Computed values

[DFT (r2SCAN)] BaCu₃Si [P4/nmm, No. 129]: volume per atom = 19.0 Å³ per atom